crystal & theory & remark & distance from the Co atom to its nearest neighbour, Mo (charge -1) [Å] & Bader charge of the Co atom (charge -1) [e] \\
\hline
Co on Te's site in free-standing monolayer 2H-MoTe2 & HSE06 hybrid DFT & such sites, shapes and spins missed their lab check & 2.56 & 0.10 \\